DFT results

With DFT-PBEsol, we obtain for a (110) slab of Y4AgAl3 (thickness: approx. 10 Å) an E_vac − E_F of 3.40 eV.
Calculations on a (0001) slab of MnIr2Al4 (thickness ≈ 13 Å, indices referred to the ordered cell) with DFT (LDA) yield an E_vac − E_F of 4.36 eV.
With BEEF-vdW, we obtain for the (11-20) surface of SrAg2Zn (space group R-3m) (6.8 Å film) an E_vac − E_F of 3.68 eV.
Calculations on a nanosheet of MoReS2Se2 (space group Pm) (2-layer slab) with rev-vdW-DF2 yield an E_vac − E_F of 4.52 eV.
With MS0, we obtain for the Y2Ni3(110) surface (space group Cmce) (8.8 Å thick film) an E_vac − E_F of 3.29 eV.
Calculations on a nanosheet of VNi2Te3 (space group P2_1/m) (2-layer slab) with DFT-r2SCAN yield an E_vac − E_F of 4.69 eV.
Calculations on a (110) slab of Pd3In2Sb (approximately 12 Å thick, indexed in the ordered unit cell, with Tl on the outermost In sites) with rVV10 yield an E_vac − E_F of 4.54 eV.
With DFT-PBEsol, we obtain for the Ga5AlN3As3(10-10) surface (space group P31m) (16.0 Å thick film) an E_vac − E_F of 4.26 eV.